Pb substituting for In (site 3 of 6) in In6AsSb5 (space group P1) (1 in 18) was studied in BEEF-vdW (remark: doubtful: it includes the strain energy of another functional's geometry), where its substitution energy equals 0.64 eV.
BaAgZn₂ (space group R3m) was studied in r2SCAN meta-GGA, where its density of states within about 0.2 eV of the Fermi level equals 0.546 states/eV per atom and its mean Fermi velocity equals 5.792 10⁵ m/s.
Mn₂Ir₂Ni₅ (space group C2/m) was studied in MACE-MPA-0 (machine-learned potential), where its bulk modulus equals 193 GPa.
the Pt₄Ni₅(110) surface (space group C2/m) (film thickness 10.0 Å) was studied in HSE06 hybrid DFT (remark: doubtful: it includes the strain energy of another functional's geometry), where its surface energy equals 1.70 J/m².